Formula & Method & Remark & Thermochemical threshold energy at 0 K [eV] \\
\hline
loss of O⁻ from VOBr₂ on gas-phase electron attachment to leave neutral VBr₂ & B2GP-PLYP-D3(BJ)//ωB97X-D3(BJ) & not checked against measurements & 4.83 \\